crystal	symmetry	system	functional	result
B1 MgS	-	interstitial S diffusion, path: the easiest	HSE06 on a learned potential's paths	migration energy barrier 0.32 eV
monoclinic ordered Hf0.5Zr0.5O2	Pc	La–Al defect pair (LaZr–AlZr), ordered alloy structure	HSE	metastable (-/2-) charge transition level above the VBM 1.29 eV; metastable (-/2-) charge transition level below the CBM 4.29 eV